First-principles data

Crystal  Case  Method  Remark  Result
a-GaZnO (Ga:Zn = 5:1)  O atom (bonded to 4 Ga at 1.88 to 2.14 Å), defect-free quenched configuration #7  r²SCAN with semicore states  such values missed their lab check; a learned potential made the glass  quadrupole coupling C_Q of ¹⁷O -1.82 MHz
a-InZnO (In:Zn = 1:5)  O atom (bonded to 1 In and 2 Zn; to 1 In and 3 Zn without the defect; 3.05 Å from the defect) at an O vacancy holding one H (charge +1; as H on metal; the missing O was bonded to 1 In and 3 Zn; nearest metals In at 2.0 Å, Zn at 2.1 Å, Zn at 2.3 Å, Zn at 3.1 Å and Zn at 3.2 Å)  HSE06 on r²SCAN geometries  such values missed their lab check; a learned potential made the glass  quadrupole coupling C_Q of ¹⁷O 5.27 MHz
amorphous In-Ga-Zn-O (In:Ga:Zn = 10:1:1)  O atom (bonded to 3 In and 1 Zn; 2.53 Å from the defect) at interstitial H (charge -1; as H on metal; nearest metals In at 1.9 Å, In at 2.0 Å, Zn at 2.5 Å, In at 3.0 Å and In at 3.6 Å)  r2SCAN meta-GGA  such values missed their lab check; a learned potential made the glass; usually not the lowest form at this charge; the sign means little, as η is near 1  quadrupole coupling C_Q of ¹⁷O 2.43 MHz; field-gradient asymmetry η 0.96
amorphous InGaZnO4 with a low mass density of 4.75 g cm⁻³  O atom (bonded to 1 In, 1 Ga and 1 Zn; to 2 In, 1 Ga and 1 Zn without the defect; 2.95 Å from the defect) at an O vacancy (charge +2; the missing O was bonded to 1 In, 1 Ga and 2 Zn; nearest metals Zn at 1.9 Å, Ga at 2.2 Å, In at 2.6 Å, Zn at 2.7 Å and Zn at 3.0 Å)  r2SCAN meta-GGA  such values missed their lab check; a learned potential made the glass; includes a lasting rearrangement of the glass  quadrupole coupling C_Q of ¹⁷O 4.14 MHz; field-gradient asymmetry η 0.65
a-InZnO (In:Zn = 5:1)  O atom (bonded to 3 In at 2.10 to 2.23 Å), defect-free quenched configuration #5  r²SCAN with semicore states  such values missed their lab check; a learned potential made the glass  quadrupole coupling C_Q of ¹⁷O 5.11 MHz
amorphous In-Ga-Zn-O (In:Ga:Zn = 3:2:1)  O atom (bonded to 2 Ga and 1 Zn; 3.72 Å from the defect) at an O vacancy (charge 0; the missing O was bonded to 1 In, 1 Ga and 2 Zn; nearest metals Ga at 1.7 Å, Zn at 2.0 Å, In at 2.4 Å, Zn at 2.5 Å and Ga at 3.2 Å)  LAK on r²SCAN geometries  such values missed their lab check; a learned potential made the glass  quadrupole coupling C_Q of ¹⁷O 5.07 MHz
amorphous In-Ga oxide (In:Ga = 1:2)  O atom (bonded to 2 In and 2 Ga; 3.21 Å from the defect) at an O vacancy holding one H (charge +1; as H on metal; the missing O was bonded to 3 Ga; nearest metals Ga at 1.7 Å, Ga at 1.9 Å, Ga at 2.2 Å, In at 3.2 Å and Ga at 3.7 Å)  r2SCAN meta-GGA  such values missed their lab check; a learned potential made the glass; includes a lasting rearrangement of the glass  quadrupole coupling C_Q of ¹⁷O -2.93 MHz; field-gradient asymmetry η 0.62
amorphous In-Ga-Zn oxide (In:Ga:Zn = 1:4:1)  O atom (bonded to 2 Ga and 1 Zn; to 3 Ga without the defect; 1.68 Å from the defect) at an O vacancy holding one H (charge -1; as H on metal; the missing O was bonded to 2 Ga; nearest metals Ga at 1.9 Å, Ga at 2.3 Å, Zn at 2.6 Å, Ga at 2.9 Å and Zn at 3.0 Å)  LAK on r²SCAN geometries  such values missed their lab check; a learned potential made the glass; metals trap two of the electrons, and in HSE06 such forms are almost never as stable as charge +1  quadrupole coupling C_Q of ¹⁷O 4.66 MHz